Computed values

Crystal; Symmetry; Case; Method; Electronic DOS in a window of about ±0.2 eV centered on the Fermi energy [states/eV per atom]; Largest single-site spin moment (m_max) [Bohr magnetons]
Co4SnP; P-6m2; at 16 GPa; GGA-PBE; 0.924; 0.000